Simulation summary

Task: estimate the vdW-DF2 result for C$_{2}$H$_{10}$N$_{2}$Se$_{5}$ (P2$_{1}$2$_{1}$2).
Answer: hole effective mass m$_{h}$* harmonically averaged over directions 2.396 m_e

Q: What does GGA-PBEsol give for Sn5Ge6C (Pm)?
A: The ΔH$_{f}$ is 0.31 eV atom⁻¹.

Task: estimate the r²SCAN result for MnHfSb$_{2}$ (P$\bar{3}$m1).
Answer: unit-cell edge length a 4.078 angstrom, lattice parameter c 6.504 angstrom, crystallographic density D$_{x}$ 8.454 g/cm³ and nearest-neighbor distance averaged over all atoms 2.837 angstrom

Q: What does r²SCAN give for Fe2NiPb (P4/mmm)?
A: The crystallographic density D$_{x}$ is 10.82 g/cm³, the nearest-neighbor distance averaged over all atoms is 2.646 angstrom, the unit-cell edge length a is 3.742 angstrom, the lattice parameter c is 4.140 angstrom and the mean distance d$_{avg}$ of the 12 nearest atoms from the Pb site is 2.742 angstrom.

Q: What does HSE12s give for Co$_{2}$NiAg (P2$_{1}$/m) (remark: doubtful: the run may have ended in a false, metastable or unconverged electronic or spin state)?
A: The total magnetic moment per atom is 1.32 μB/atom.

Experimentally, unstrained Co (P63/mmc) has a saturation moment per atom of 1.72 μB (bulk).
Q: What does GGA-PBEsol give for hcp Co (P63/mmc) (-2.4% uniaxial strain along [1-100])?
A: The total magnetic moment per atom is 1.55 μB/atom.

Task: estimate the PET-OMat-S (machine-learned potential) result for GaAlPAs (Pmm2).
Answer: volume 22.2 Å^3/atom

Q: What does HSE give for La$_{2}$YScO$_{6}$ (P$\bar{6}$m2)?
A: The volume is 19.5 Å^3/atom.

Q: What does GGA-PBEsol give for Y$_{2}$CuGe$_{6}$ (Amm2) (uniaxial strain ε = -2% along [010])?
A: The theoretical VBM–CBM gap is 0.00 eV.

Task: estimate the GGA-PBEsol result for CoInAl$_{2}$ (Cmcm).
Answer: density of electronic states g(E) within roughly 0.2 eV on either side of the Fermi level 0.412 states/eV per atom, G$_{H}$ 40.57 GPa, aggregate Young's modulus Y (VRH) 107.8 GPa, Poisson's ratio (Hill) 0.329, polycrystalline longitudinal elastic wave velocity v$_{l}$ 5.136 km s⁻¹ and v$_{t}$ (polycrystal) 2.596 km s⁻¹

Task: estimate the r²SCAN result for Au$_{5}$PbGe (P4/mmm) (remark: without LO-TO splitting).
Answer: highest Γ-point phonon frequency 160 cm⁻¹

Q: What does SevenNet-l3i5 (machine-learned potential) give for WRh$_{4}$ (I4/m)?
A: The ΔH$_{f}$ is -0.21 eV atom⁻¹.

Q: What does PBEsol+DMFT give for VNb2Cr2N5 (Imm2)?
A: The largest paramagnetic-state d-shell local moment at long times is 2.405 Bohr magnetons and the max. d-shell μ$_{inst}$ is 2.752 Bohr magnetons.

Q: What does r²SCAN give for K$_{2}$SnBrI$_{3}$ (I4mm)?
A: The ΔH$_{f}$ is -1.31 eV atom⁻¹.

Q: What does GGA-PBEsol give for HFeOSe (Pm) (-3% biaxial strain parallel to (010))?
A: The theoretical VBM–CBM gap is 0.00 eV.

Task: estimate the GGA-PBEsol result for PdSn$_{3}$ (Pmmn) (-1% biaxial strain parallel to (001)).
Answer: strain energy per atom 1.142 meV per atom and average in-plane stress (σ$_{xx}$ + σ$_{yy}$)/2 (tensile > 0) -0.639 GPa